Computed values

LaPt4Ag [F-43m], Au substituting for Ag, 1 in 4
functional: r²SCAN
ΔE<sub>sub</sub>: 0.0 eV

monoclinic SrN [C2/m], O-on-N substitution (6-fold site), 1 in 16
functional: HSE
remark: doubtful: it includes the strain energy of another functional's geometry
ΔE<sub>sub</sub>: -4.5 eV

ordered Cs1.5Rb0.5KBi [No. 156], Na substitutional on Rb (Na_{Rb}), 1 in 4
functional: PET-MAD-S 1.6+D3(BJ) (machine-learned potential)
ΔE<sub>sub</sub>: 0.4 eV

rhombohedral Ba<sub>5</sub>La<sub>3</sub>S<sub>8</sub> [R-3m], Br-on-S substitution (next to 4 Ba and 2 La), 1 in 16
functional: SevenNet-l3i5 (machine-learned potential)
ΔE<sub>sub</sub>: 1.2 eV

orthorhombic HfVGa [Imma], Ti-on-vanadium substitution, 1 in 12
functional: HSE
ΔE<sub>sub</sub>: 0.1 eV

trigonal Pd<sub>2</sub>Ag<sub>7</sub> [P-31m], In-on-Ag substitution (next to 10 Ag and 2 Pd), 1 in 21
functional: r2SCAN+D3(BJ)-ATM+SOC
remark: doubtful: it includes the strain energy of another functional's geometry
ΔE<sub>sub</sub>: -0.2 eV

tetragonal Ta<sub>6</sub>Mo [I4/mmm], Sn-on-Ta substitution (site 2 of 3), 1 in 30
functional: GGA-PBEsol
ΔE<sub>sub</sub>: -0.1 eV

MgV2O4 [I41/amd], Au substituting for V, 1 in 8
functional: DFT-LDA
remark: doubtful: it includes the strain energy of another functional's geometry
ΔE<sub>sub</sub>: 5.9 eV

trigonal Pd<sub>2</sub>Ge [P31m], Al-on-Ge substitution (site 2 of 2), 1 in 9
functional: GGA-PBEsol
ΔE<sub>sub</sub>: -0.6 eV

TiCr2 [Fd-3m], Sb substituting for Cr, 1 in 16
functional: GGA-PBEsol
ΔE<sub>sub</sub>: 0.3 eV

triclinic TaMoCo<sub>3</sub>Al<sub>7</sub> [P1], Si-on-Al substitution (next to 10 Al, 1 Mo and 1 Ta), 1 in 21
functional: r²SCAN
ΔE<sub>sub</sub>: 0.2 eV

A15 V<sub>3</sub>Ir [Pm-3n], Li-on-Ir substitution, 1 in 8
functional: r2SCAN+SOC
ΔE<sub>sub</sub>: 4.2 eV

cubic Ba<sub>2</sub>FeNbO<sub>6</sub> [Fm-3m], S-on-O substitution, 1 in 24
functional: r²SCAN
remark: not the ground state
ΔE<sub>sub</sub>: 3.7 eV

Hf4Co7Si6 [Im-3m], Au substituting for Co (6-fold site), 1 in 14
functional: SevenNet-l3i5 (machine-learned potential)
ΔE<sub>sub</sub>: 0.6 eV

rhombohedral BeHg<sub>6</sub>Te<sub>7</sub> [R3], Ga-on-Hg substitution (site 1 of 2), 1 in 12
functional: GGA-PBEsol
remark: doubtful
ΔE<sub>sub</sub>: 0.0 eV

B2 RuAl, Mo-on-Al substitution, 1 in 16
functional: HSE
ΔE<sub>sub</sub>: 0.2 eV

tetragonal Mg<sub>2</sub>InBi [P4/mmm], Sb-on-Bi substitution, 1 in 8
functional: PET-MAD-S 1.6 (machine-learned potential)
ΔE<sub>sub</sub>: -0.2 eV

rock-salt YN [Fm-3m], Sr substituting for Y, 1 in 27
functional: HSE
remark: doubtful: the run may have ended in a false, metastable or unconverged electronic or spin state
ΔE<sub>sub</sub>: 4.4 eV

monoclinic AuCu<sub>3</sub>In [C2/c], Pb-on-In substitution, 1 in 6
functional: r²SCAN
ΔE<sub>sub</sub>: 1.0 eV

LaNi2Al5 [Immm], Zn substituting for Ni, 1 in 8
functional: MACE-MPA-0 (machine-learned potential)
ΔE<sub>sub</sub>: 1.4 eV

Zr2Rh2Ag [P4/mbm], Nb substituting for Zr, 1 in 12
functional: r2SCAN+SOC
remark: doubtful: it includes the strain energy of another functional's geometry
ΔE<sub>sub</sub>: 1.1 eV

CoNi2Ga6 [P-3m1], Li substituting for Ni, 1 in 8
functional: HSE
remark: doubtful: it includes the strain energy of another functional's geometry
ΔE<sub>sub</sub>: 1.1 eV

orthorhombic MoPt<sub>2</sub>Si<sub>3</sub> [Pmc2<sub>1</sub>], vanadium-on-Mo substitution, 1 in 4
functional: GGA-PBEsol
ΔE<sub>sub</sub>: 0.0 eV

tetragonal La<sub>6</sub>Rh<sub>4</sub>Pd [I-42m], Ni-on-Pd substitution, 1 in 4
functional: GGA-PBEsol
ΔE<sub>sub</sub>: 0.8 eV